Within r²SCAN, an O atom (bonded to 1 In, 1 Ga and 1 Zn; 2.85 Å from the defect) at an O vacancy holding one H (charge -1; as H on metal; the missing O was bonded to 2 In and 2 Zn; nearest metals Zn at 2.1 Å, In at 2.2 Å, In at 2.3 Å, Zn at 2.3 Å and Ga at 3.4 Å) in low-density amorphous structure of InGaZnO$_{4}$ at 5.24 grams per cubic centimetre (remark: not checked against measurements; a learned potential made the glass; it may ionize in a larger cell; metals trap two of the electrons, and in HSE06 such forms are almost never as stable as charge +1; without the cell's charged background, about 0.2 eV higher per unit of positive charge; with the core hole its sign may differ) is found to have an initial-state ΔBE(O 1s) vs. the O mean in the defect-free film of 0.05 eV and an initial-state O 1s core-level binding energy shift relative to the same atom in the defect-free structure of -0.04 eV.